Crystal & Symmetry & Case & Functional & Remark & Surface energy [J/m2] \\
\hline
VPd5(010) surface & Cmmm, no. 65 & 22.8 Å film & PET-OMat-S (machine-learned potential) & - & 1.42 \\
ZrMoO4(110) surface & I4_1/amd, no. 141 & 3.5 Å film & PBEsol+SOC & doubtful: it includes the strain energy of another functional's geometry & 1.06 \\
WRu2Si(110) surface & P4/mmm, no. 123 & 6.0 Å film & DFT (PBEsol) & - & 2.84 \\
CoCuAl2(110) surface & Fm-3m, no. 225 & 6.1 Å film & DFT (PBEsol) & - & 1.65 \\
Zr2ZnAl(100) surface & I4/mmm, no. 139 & 10.7 Å film & DFT-LDA & doubtful: it includes the strain energy of another functional's geometry & 1.99 \\
TiMnCoGe(110) surface & F-43m, no. 216 & 8.1 Å film & DFT (r2SCAN) & doubtful: it includes the strain energy of another functional's geometry & 1.90 \\
Sr2Pb(001) surface & Pnma, no. 62 & 10.1 Å film & PET-OMat-S (machine-learned potential) & - & 0.42 \\
V4Pd5(001) surface & I4/mmm, no. 139 & 5.5 Å film & DFT (r2SCAN) & - & 2.00 \\
Mo5Pt4(110) surface & I4/mmm, no. 139 & 11.8 Å film & hybrid DFT (HSE06) & doubtful: it includes the strain energy of another functional's geometry & 2.26 \\
MgZn2F6 & P-31m & (10-10) surface, 4.4 Å film & r2SCAN+D4 & - & 0.96 \\
Ti5ZnSb2(101) surface & I4/mcm, no. 140 & 11.4 Å film & DFT (r2SCAN) & - & 1.63 \\
ZrPd5Ag2 & I4/mmm & (100) surface, 6.0 Å film & EAM (force field) & - & 1.48 \\
Y2PdGa & P4/mmm & (110) surface, 4.9 Å film & DFT (PBEsol) & - & 1.21 \\
MgFe2 & P63/mmc & (10-10) surface, 4.1 Å film & EAM (force field) & - & 0.91 \\
Ba2CaBiO6 & R-3 & (11-20) surface, 9.2 Å film & r2SCAN+D3(BJ) & - & 1.10 \\
HgGa4P4Se(11-20) surface & R3m, no. 160 & 3.9 Å film & PET-OMat-S (machine-learned potential) & - & 0.38 \\
BaPt2As(110) surface & I-42d, no. 122 & 5.5 Å film & hybrid DFT (HSE06) & doubtful: it includes the strain energy of another functional's geometry & 0.89 \\
Sc2Ir3Zn(11-20) surface & P-3m1, no. 164 & 13.3 Å film & PET-OMat-S (machine-learned potential) & - & 1.76 \\
Zr2TaC2N(11-20) surface & P3m1, no. 156 & 8.1 Å film & DFT (PBEsol) & - & 3.18 \\
PtNi5Al6(010) surface & Cmmm, no. 65 & 18.5 Å film & DFT-LDA & doubtful: it includes the strain energy of another functional's geometry & 1.90 \\
TiAl6(100) surface & C2/m, no. 12 & 14.2 Å film & DFT (r2SCAN) & - & 0.93 \\
Pt8Sb(110) surface & I4/mmm, no. 139 & 11.9 Å film & SevenNet-0 (machine-learned potential) & - & 1.49 \\
BaCuAs(110) surface & I4_1md, no. 109 & 7.8 Å film & rev-vdW-DF2 & doubtful: it includes the strain energy of another functional's geometry & 0.73 \\
hexagonal tripotassium bismuthide(0001) surface & P6_3/mmc, no. 194 & 5.4 Å film & DFT (PBEsol) & - & 0.19 \\